Task: estimate the GGA-PBEsol result for hexagonal CaMgGe [P-62m, no. 189].
Answer: lowest optical-branch frequency at the BZ center (negative for an imaginary mode) 112.6 cm^-1, R at 589 nm 60.59 %, index of refraction at 589 nm 4.198, extinction coefficient at 589 nm 3.948, index of refraction at 193 nm 0.808 and extinction coefficient at 193 nm 1.802

Q: What does r²SCAN give for monoclinic Ge5Si7C4 [Pm, no. 6] (-1% [001] uniaxial strain)?
A: The atomic volume is 15.5 Å³/atom.

Q: What does rev-vdW-DF2 give for orthorhombic PtCd4 [Ccce, no. 68] (cell parameters taken from PtSn4)?
A: The electronic DOS in a window of about ±0.2 eV centered on the Fermi energy is 0.397 states/eV per atom.

Task: estimate the DD-r²SCANH result for monoclinic silver carbonate (-1.5% [100] uniaxial strain).
Answer: computed band gap 2.52 eV
Measurements on unstrained Ag2CO3 (monoclinic, P21/m) find a band gap of 2.5 eV.

Q: What does r²SCAN give for orthorhombic TiCo3Ni5 [Imm2, no. 44] (remark: doubtful)?
A: The electronic DOS in a window of about ±0.2 eV centered on the Fermi energy is 0.902 states/eV per atom, the spin polarisation in the vicinity of the Fermi level is -67.40 % and the highest spin moment of any atom is 1.832 μB.

Q: What does rVV10 give for triclinic C7H5Br2NO2 [P-1, no. 2] (+1.5% [001] uniaxial strain)?
A: The computed minimum vertical band gap is 2.672 eV.

Task: estimate the DFT-LDA result for tetragonal TaNb4 [I4/m, no. 87].
Answer: electronic DOS in a window of about ±0.2 eV centered on the Fermi energy 1.486 states/eV per atom

Q: What does BEEF-vdW give for monoclinic Ti4Co2AuIn4 [P2/m, no. 10]?
A: The atomic volume is 18.1 Å³/atom.

Task: estimate the r²SCAN result for rhombohedral Sn3Ge7Si6 [R3m, no. 160].
Answer: atomic volume 23.9 Å³/atom

Q: What does rev-vdW-DF2 give for tetragonal Pt6CuSb [P4/mmm, no. 123] (ordered P4/mmm structure with 67% unlike-atom pairs)?
A: The computed band gap is 0.00 eV.

Q: What does GFN1-xTB (tight binding) give for orthorhombic SiGe [Pmma, no. 51]?
A: The atomic volume is 23.1 Å³/atom.

Q: What does MS1 give for trigonal MgCdS2 [P3m1, no. 156] (-1% equibiaxial strain in (10-10))?
A: The reciprocal of the direction-averaged inverse hole effective mass is 0.611 m0, the E_strain is 1.463 meV atom⁻¹ and the mean in-plane stress σ_∥ (positive = tensile) is -0.842 GPa.